First-principles data

ordered Sn0.375Ge0.25Si0.375 (P3m1, #156), P = 1.5 GPa; DFT-LDA; density of states within about 0.2 eV of the Fermi level 0.185 states/eV per atom
TaV2W2Mo (Amm2, #38), at the lattice parameters of TaNb2W2Mo; r2SCAN+SOC; density of states within about 0.2 eV of the Fermi level 1.018 states/eV per atom
SmIrPt (Imma); r2SCAN+SOC; density of states within about 0.2 eV of the Fermi level 1.236 states/eV per atom; largest spin moment on one atom 5.251 μB; largest orbital moment on one atom, in size 0.609 μB
BaPdGeSi2 (I4mm, #107); r2SCAN meta-GGA; density of states within about 0.2 eV of the Fermi level 0.337 states/eV per atom
Mg2YSi2 (I4/mmm, #139); DFT (PBEsol); density of states within about 0.2 eV of the Fermi level 0.404 states/eV per atom; Drude plasma energy (mean over directions) 4.941 eV; Drude plasma energy (in the basal plane) 4.418 eV; Drude plasma energy (along c) 5.849 eV; resistivity times mean free path, ρλ (mean over directions) 14.69 10⁻¹⁶ Ω m²; resistivity times mean free path, ρλ (in the basal plane) 18.03 10⁻¹⁶ Ω m²
MgPtCuPb (F-43m, #216); optPBE-vdW; density of states within about 0.2 eV of the Fermi level 0.266 states/eV per atom; mean Fermi velocity 8.050 10⁵ m/s; elastic constant C11 79.45 GPa; elastic constant C12 82.37 GPa; elastic constant C44 20.45 GPa
Pt2Au3 (R-3m, #166), biaxially strained by -1% in the (0001) plane; HSE06 hybrid DFT; density of states within about 0.2 eV of the Fermi level 0.341 states/eV per atom; energy relative to the unstrained cell 3.556 meV/atom; mean in-plane stress, positive in tension -3.437 GPa
PdNiSn (P4/nmm, #129); BEEF-vdW; density of states within about 0.2 eV of the Fermi level 0.284 states/eV per atom
Pt5Au (P4/mmm, #123), P = 10 GPa; HSE06 hybrid DFT; density of states within about 0.2 eV of the Fermi level 0.652 states/eV per atom
Sc3Se2S (Immm); DFT (PBEsol); density of states within about 0.2 eV of the Fermi level 0.524 states/eV per atom
Zr2Zn2GaAl (P-6m2); HSE06 hybrid DFT; density of states within about 0.2 eV of the Fermi level 0.331 states/eV per atom; shear modulus (Hill average) 84.18 GPa; Young's modulus (Hill average) 202.9 GPa; elastic constant C11 225.6 GPa; elastic constant C12 46.35 GPa; elastic constant C13 79.22 GPa
LaCo2B2 (I4/mmm, #139), P = 12 GPa; HSE06 hybrid DFT; density of states within about 0.2 eV of the Fermi level 0.268 states/eV per atom
antiperovskite Mn4N (Pm-3m), at 6 GPa; AM05; density of states within about 0.2 eV of the Fermi level 0.960 states/eV per atom; spin polarisation near the Fermi level 59.28 %; largest spin moment on one atom 2.872 μB; vs experimental value: Mn4N (perovskite type, Pm-3m) at ambient pressure: ordered moment = 3.85 μB (for Mn, Mn(e) site, antiparallel to Mn(f))
B33 HfPt (Cmcm, #63); OFR2; density of states within about 0.2 eV of the Fermi level 0.455 states/eV per atom; mean Fermi velocity 4.329 10⁵ m/s
RhSn2 (I4/mcm, #140); MS-B86bl; density of states within about 0.2 eV of the Fermi level 0.391 states/eV per atom
CaMnRhP2 (I-4m2, #119), uniaxial [100] strain of +1%, laterally clamped; DFT (PBEsol); density of states within about 0.2 eV of the Fermi level 0.426 states/eV per atom; energy relative to the unstrained cell 1.310 meV/atom; uniaxial stress, positive in tension 2.788 GPa
NiPd2Zn (Fm-3m, #225), at the lattice parameters of NiAu2Zn; mBEEF; density of states within about 0.2 eV of the Fermi level 0.874 states/eV per atom; mean Fermi velocity 2.266 10⁵ m/s; spin polarisation near the Fermi level -80.22 %; largest spin moment on one atom 0.937 μB
Nb4CN3 (Pmm2, #25); r2SCAN meta-GGA; density of states within about 0.2 eV of the Fermi level 0.389 states/eV per atom
Cu4Sn (I4/m, #87), biaxially strained by +0.8% in the (001) plane; mBEEF; density of states within about 0.2 eV of the Fermi level 0.242 states/eV per atom; energy relative to the unstrained cell -0.031 meV/atom; mean in-plane stress, positive in tension 0.324 GPa
SrCo2Si2 (I4/mmm, #139), at the lattice parameters of SrCo2Ge2; BEEF-vdW; density of states within about 0.2 eV of the Fermi level 0.729 states/eV per atom
BaIn2Ga2 (I4/mmm, #139), biaxially strained by +1.2% in the (110) plane; OFR2; density of states within about 0.2 eV of the Fermi level 0.236 states/eV per atom; energy relative to the unstrained cell 3.222 meV/atom; mean in-plane stress, positive in tension 1.172 GPa
Al7In (Fm-3m); DFT (PBEsol); density of states within about 0.2 eV of the Fermi level 0.422 states/eV per atom
Ni5Ag (Cmmm, #65); DFT (PBEsol); density of states within about 0.2 eV of the Fermi level 1.699 states/eV per atom; spin polarisation near the Fermi level -78.96 %; shear modulus (Hill average) 80.54 GPa; Young's modulus (Hill average) 213.2 GPa; largest spin moment on one atom 0.604 μB; Poisson's ratio (Hill average) 0.323
GeSc2Te4 (R3m, #160); TM; density of states within about 0.2 eV of the Fermi level 0.215 states/eV per atom